First-principles data

GaN(10-10), with one NH2 on each top Ga and one H on each top N, O atom (bonded to N and Ga of the surface; accepting an H bond from N) of reacted atomic O (turned into H2NO (with NH2 from the slab, on Ga)), coverage 1.01 per nm²; r2SCAN on r2SCAN+rVV10 geometries (remark: other products may be lower); ground-state QTAIM charge of O: -0.84 e; final-state Bader charge of O, including the core-hole charge: -0.47 e; adsorbate Bader electron gain in the core-hole state (overstates charge transfer): 0.63
amorphous oxide with a metal composition of In:Ga:Zn = 1:3:2, O atom (bonded to 1 Ga and 3 Zn; 3.55 Å from the defect) at interstitial H (charge +1; as a hydroxyl; nearest metals Zn at 2.3 Å, Ga at 2.3 Å, Zn at 2.8 Å, Ga at 2.9 Å and Ga at 3.0 Å); HSE06 on r2SCAN geometries (remark: such values missed their lab check; a learned potential made the glass; includes a lasting rearrangement of the glass); ¹⁷O NMR quadrupolar coupling parameter C_Q: 2.82 MHz
atomic Cl coadsorbed with 4.8 preadsorbed AlCl per nm² on Ir(111), 1.03 nm² surface supercell; optB88-vdW//rev-vdW-DF2 (remark: the same calculation in rev-vdW-DF2 missed its lab check on clean surfaces); adsorption energy, with more negative values meaning stronger binding: -2.97 eV; ΔE_ads relative to the clean surface (positive = weaker adsorption): 0.14 eV
OH-terminated amorphous InGaZnO4 (6.9 OH nm⁻²), C atom (bonded to H, 2 C and Pt) of intact adsorbed Pt(MeCp)Me3, surface concentration Γ = 0.86 nm⁻²; PBEsol ΔSCF on r2SCAN+rVV10 geometries (remark: not checked against measurements; one small patch, and a learned potential made the glass; the surface is metastable, as it has a lower form; partly dissociated, with a bond stretched by over 18%; a bond of the surface opens); core-level C 1s binding-energy shift (relative to C bonded to H, 2 C and Pt in gaseous Pt(MeCp)Me3, 1.42, 1.43 and 2.33 Å from its heavy neighbours): -1.42 eV
clean m-HfO2(-111) surface with an adsorbed Mg_4 cluster, most stable configuration found, no reaction with the surface; GGA-PBEsol (remark: the same calculation in r2SCAN+rVV10 missed its lab check; the flat form isn't level); energy per atom relative to the bulk metal: 0.60 eV; mean adsorption energy per atom relative to free atoms (positive = exothermic): 1.12 eV; energy required to break up into separate 2- and 2-atom clusters on the surface: 0.94 eV
single Ta adatom on the Rh(111) surface, unreacted with the surface; r2SCAN+rVV10 (remark: this method missed its lab check; the slab's magnetism may be an artefact); energy gain on adsorption of an isolated atom, E(slab) + E(free atom) − E(adatom/slab): 8.09 eV
wurtzite BeO (space group P63mc), Sr on Be's site; HSE; highest stable defect charge state: 1 e; minimum stable charge state: -2 e
reaction Sc(acac)3(g) + SiH3Cl(g) → ScSi(s) + 9/4 CH3C(O)CHCCH2(g) + 15/4 CO(g) + 19/4 H2(g) + HCl(g), acac: acetylacetonate; ωB97M(2) with measured sublimation enthalpies and rev-vdW-DF2's formation energy of the solid (remark: the same calculation in ωB97M-V missed its lab check); ΔH(298 K) of reaction: 13.58 eV
amorphous oxide with a metal composition of In:Ga:Zn = 1:4:1, O atom (bonded to 1 In and 2 Ga; 3.24 Å from the defect) at an O vacancy (charge 0; the missing O was bonded to 2 Ga and 1 Zn; nearest metals Ga at 1.5 Å, Ga at 1.6 Å, Zn at 2.2 Å, Zn at 3.6 Å and Zn at 3.6 Å); HSE06 on r2SCAN geometries (remark: such values missed their lab check; a learned potential made the glass); ¹⁷O NMR quadrupolar coupling parameter C_Q: 5.93 MHz
amorphous Ga-Zn oxide (Ga:Zn = 1:1), Ga atom (bonded to 4 O; 3.77 Å from the defect) at an O vacancy (charge +2; the missing O was bonded to 2 Ga and 2 Zn; nearest metals Ga at 1.8 Å, Ga at 2.0 Å, Zn at 2.1 Å, Zn at 2.6 Å and Zn at 3.4 Å); LAK on r2SCAN geometries (remark: such values missed their lab check; a learned potential made the glass); ⁷¹Ga quadrupolar coupling constant C_Q: 15.0 MHz
amorphous In-Ga-O with In:Ga = 1:2, O atom (bonded to 3 Ga; 3.04 Å from the defect) at an O vacancy (charge 0; the missing O was bonded to 2 In and 2 Ga; nearest metals Ga at 1.5 Å, In at 1.8 Å, In at 2.2 Å, Ga at 2.5 Å and Ga at 3.7 Å); HSE06 on r2SCAN geometries (remark: such values missed their lab check; a learned potential made the glass); ¹⁷O NMR quadrupolar coupling parameter C_Q: 5.52 MHz
MoHCl4 + H2 → MoH2Cl3 + HCl protolysis transition state in the gas phase, doublet PES; ωB97X-D3(BJ); r_Mo–Cl (breaking bond): 2.52 angstrom; Mo-Cl Mayer bond order (breaking bond): 0.66; hydrogen–hydrogen separation in the breaking bond: 0.98 angstrom; Mayer bond order of the scissile H–H bond: 0.36; d(Mo–H) of the forming bond: 1.78 angstrom; Mayer's bond order for the nascent molybdenum-hydrogen bond: 0.54
Sn-doped MgZnO2 (Pmc2₁), 12.5% Sn_Mg, 2.6×10²¹ cm⁻³, neutral dopants arranged periodically in an ordered alloy, fixed undoped r2SCAN cell, without spin-orbit interaction; LAK on r2SCAN geometries (remark: not checked against measurements; the host is distorted throughout the cell); calculated HOMO–LUMO gap of the doped supercell over the sampled k-points: 2.244 eV
amorphous In-Ga-O with In:Ga = 1:1, Ga atom (bonded to 4 O; 2.62 Å from the defect) at an O vacancy with one H 2.5 Å away (charge -1; as H on metal; the missing O was bonded to 3 In; the metals nearest to the vacant site are In at 1.6 Å, In at 1.9 Å, In at 2.2 Å, Ga at 3.2 Å and In at 3.5 Å); HSE06 on r2SCAN geometries (remark: such values missed their lab check; a learned potential made the glass; metals trap two of the electrons, and in HSE06 such forms are almost never as stable as charge +1); ⁷¹Ga quadrupolar coupling constant C_Q: 20.4 MHz
amorphous In-Zn oxide (In:Zn = 1:2), O atom (bonded to 2 In and 2 Zn; 3.54 Å from the defect) at interstitial H (charge -1; as a hydroxyl; nearest metals Zn at 2.2 Å, In at 2.5 Å, Zn at 2.5 Å, Zn at 2.6 Å and Zn at 2.7 Å); r²SCAN (remark: not checked against measurements; a learned potential made the glass; it may ionize in a larger cell; metals trap two of the electrons, and in HSE06 such forms are almost never as stable as charge +1; includes a lasting rearrangement of the glass; without the cell's charged background, about 0.2 eV higher per unit of positive charge; with the core hole its sign may differ); initial-state O 1s core-level binding energy shift relative to the O average in the defect-free film: 0.41 eV; ΔEB(O 1s, initial state) with respect to the same site in the defect-free cell: -0.18 eV
Cl_O defect in a-In-Ga-Zn-O with a cation ratio of In:Ga:Zn = 2:1:2; r²SCAN (remark: a learned potential made the glass; not checked against measurements; a lower hop is often missed; one hop doesn't show how mobile it is; the sites that gave a value needn't be typical); spread (standard deviation) across sites of the lowest one-hop diffusion barrier of Cl, charge +1: 0.49 eV